{"formula": "3R-GaSe", "case": "nanosheet, thickness of 2 layers", "xc": "PBE+D3", "m_e* [m_0]": 0.14}
{"formula": "orthorhombic ordered Sn0.25Ge0.75", "sg": "Pmn21, No. 31", "case": "As substituting for Sn (site 1 of 2), 1 of 8 replaced", "xc": "PBEsol", "substitution energy [eV]": 0.25}
{"formula": "rhombohedral AlBNSb", "sg": "R3m, No. 160", "xc": "WC", "density of states within about 0.4 eV of the Fermi energy [states/eV per atom]": 0.141}
{"formula": "rhombohedral Hf2TiN3", "sg": "R32, No. 155", "xc": "PBE", "remark": "doubtful: it includes the strain energy of another functional's geometry", "mixing enthalpy with respect to P-6m2 TiN and P-6m2 HfN [meV per atom]": 9.124}